First-principles data

an O vacancy near the interface of SiO2 on the polar faces of 4H-SiC, 1.2 Å into the amorphous SiO2 from interface 2, the C face, (000-1), of 4H-SiC against SiO2, total charge 0, reaction: Si-Si + H2O → Si-OH + H-Si
functional: HISS
remark: one path at one site in one model; not checked against measurements
energy change of the reaction (products minus reactants): -2.53 eV

an O vacancy near the interface of amorphous Al2O3 on monolayer MoS2, 6.2 Å into the amorphous Al2O3 from interface 1, total charge 0, reaction: the O vacancy + H2 → 2 H on its cations
functional: r2SCAN+rVV10
remark: one path at one site in one model; may include a change elsewhere in the stack; the H2 is bound to the site; not checked against measurements
energy change of the reaction (products minus reactants): -2.80 eV

As dangling-bond centre with one As, one Ga and one In neighbour near the interface of Al$_{2}$O$_{3}$ and As-terminated In$_{0.5}$Ga$_{0.5}$As(001), 1.4 Å into the In0.5Ga0.5As from interface 2, the lower As-terminated (001) face of In0.5Ga0.5As against Al2O3, total charge 0, reaction: among the atoms of As-H + HF, a step that breaks As-H, As-H and Al-F and forms As-F and H-H
functional: DFT-r2SCAN
remark: one path at one site in one model; the end is hardly a minimum; not checked against measurements
energy change of the reaction (products minus reactants): 2.16 eV

normal Si-O bond near the interface of HfO$_{2}$/SiO$_{2}$ on Si$_{0.75}$Ge$_{0.25}$(001) strained to the lattice constant of Si, 1.7 Å into the amorphous SiO2 from interface 1, the upper (001) face of Si0.75Ge0.25 against SiO2, total charge 0, reaction: among the atoms of Si-O + H2O, a step that breaks Hf-O and O-H and forms O-H and Si-O
functional: r2SCAN+rVV10
remark: one path at one site in one model; an end point may not be fully relaxed; not checked against measurements
energy change of the reaction (products minus reactants): 2.38 eV

Ga dangling bond back-bonded to three N atoms near the interface of SiO$_{2}$ on the polar faces of Al$_{0.25}$Ga$_{0.75}$N, 0.6 Å into the Al0.25Ga0.75N from interface 1, the metal face, (0001), of Al0.25Ga0.75N against SiO2, total charge 0, reaction: among the atoms of Ga-H + H′2, a step that breaks Ga-H and H-H and forms Ga-O and H-H
functional: RPBE
remark: one path at one site in one model; the H2 is bound to the site; the products have a lower arrangement; not checked against measurements
energy change of the reaction (products minus reactants): 0.45 eV

Ga dangling bond back-bonded to three N atoms near the interface of SiO$_{2}$ on the polar faces of GaN, 0.7 Å into the GaN from interface 1, the Ga face, (0001), of GaN against SiO2, total charge 0, reaction: among the atoms of Ga-Cl + H2O, a step that breaks Ga-O, Ga-O and Ga-Cl and forms Ga-Cl, Ga-O and Ga-O
functional: HISS
remark: one path at one site in one model; not checked against measurements
energy change of the reaction (products minus reactants): -0.42 eV